First-principles data

When one impact of a neutral 50 eV Ar atom on rearranged form of amorphous Si3N4 with NH2 and NH (incident at 55° from the normal, on a line that passes 1.34 Å from H 2.4 Å below the top and 1.36 Å from N 3.0 Å below the top, slab at 0 K, depths below the host's highest atom, negative above it) is calculated with r²SCAN molecular dynamics (remark: one trajectory, not a mean; a learned potential made the glass), the E_kin of the projectile at 151 fs is 12.50 eV.